DFT results

amorphous HfO2 with a surface OH density of 6.7 nm⁻², surface Hf atom (bonded to 6 O, and to O of the adsorbate; 3.3 Å below the adsorbate-free surface's top heavy atom) beside intact adsorbed EtOH, surface concentration Γ = 0.84 nm⁻² by r²SCAN+rVV10 (remark: one small patch, and a learned potential made the glass) => length of the shortest hafnium–oxygen bond 2.00 Å, longest Hf–O bond length 2.25 Å, Hf–O(ads) bond length 2.40 Å
(101) surface of α-cristobalite SiO2 with a single-silanol density of 4.9 nm⁻², Hf atom (in C2H7HfO3Zn; bonded to 3 O, and to 2 O of the surface) of the adsorbed product of the step Hf-O-H* + ZnEt2 → Hf-O-ZnEt* + C2H6 (earlier: HfCl4 binds at O-H and loses Cl as HCl, then H2O replaces the grafted group's Cl with OH, releasing HCl (three times)), surface concentration Γ = 0.61 nm⁻² by r²SCAN+rVV10 (remark: the product may have lower forms) => length of the shortest hafnium–oxygen bond 1.96 Å, longest Hf–O bond length 2.00 Å, smallest r(Hf–O) to a substrate atom 1.94 Å, longest Hf–O(surf) bond length 2.34 Å, vertical distance above the highest heavy atom of the adsorbate-free surface 1.1 Å
β-Si3N4(0001) (6.0 NH2/nm², 6.0 NH/nm²), Hf atom (bonded to 4 O, and to N of the surface) of intact adsorbed Hf(OiPr)4, surface concentration Γ = 0.67 nm⁻² by r²SCAN+rVV10 => length of the shortest hafnium–oxygen bond 1.94 Å, longest Hf–O bond length 1.98 Å, r(Hf_ads–N_surf) 2.40 Å, vertical distance above the highest heavy atom of the adsorbate-free surface 2.4 Å